DFT results

- SnGeSe4 (P-3m1, #164), 2/2 superlattice: PBE+D3 (remark: doubtful: it includes the strain energy of another functional's geometry) formation energy -0.23 eV per atom